Calculated properties

Q: What does HSE06 give for Pb on Zn's site in zinc-blende ZnS (F-43m)?
A: The nearest-neighbour Pb–S distance, charge state +2 is 2.50 Å, the Δr(Pb) from the lattice site, q = +2 is 0.05 Å, the nearest-neighbour Pb–S distance, charge state +1 is 2.59 Å, the Δr(Pb) from the lattice site, q = +1 is 0.04 Å, the nearest-neighbour Pb–S distance, charge state 0 is 2.69 Å and the Δr(Pb) from the lattice site, q = 0 is 0.20 Å.